DFT results

Compound	Symmetry	System	Functional	Remark	Result
Zn₃InBiSe₆	R3	cell parameters taken from Zn₃TlInSe₆	B3PW91	-	computed Eg (direct) 2.861 eV
TeF₆	Im3̄m	at p = 6 GPa	HSE06+D3	-	computed Eg (direct) 7.399 eV; elastic constant C11 145.8 GPa; elastic constant C12 11.54 GPa; elastic constant C44 -6.81 GPa
Li2BaNb2O7	I4/mmm	on the lattice of Li2SrNb2O7	TASK	-	computed Eg (direct) 2.830 eV
In₆WO₁₂	R3̄	-	GW (G0W0 from HSE06)	-	computed Eg (direct) 3.894 eV
Ga₈P₄As₃Sb	P3m1	-	HSE06	-	computed Eg (direct) 0.438 eV; median of the optical transition energies 4.769 eV
Y2C3N6	C2/m	+2.4% biaxial strain in the (001) plane, other dimensions held	HSE06	-	computed Eg (direct) 3.819 eV
NbSbO5	P4/nmm	-	HSE06	-	computed Eg (direct) 4.049 eV
AgNaIn₂S₄	I4̄2m	-	evGW@r2SCAN	-	computed Eg (direct) 2.422 eV
Ag₂ZnSiSe₂Te₂	C2	-1% [100] uniaxial strain	HSE06	-	computed Eg (direct) 1.222 eV
PbZn₇O₈	P3m1	(0001) plane strained biaxially by +4.5%, remaining dimensions unchanged	MS1	-	computed Eg (direct) 2.073 eV
Pb₆CdSnSe₈	P2/m	-	r²SCAN	-	computed Eg (direct) 0.359 eV
In₂B₄N₃As₃	Amm2	-	TASK	doubtful: the gap is so narrow that the bands may be crossed or inverted	computed Eg (direct) 0.141 eV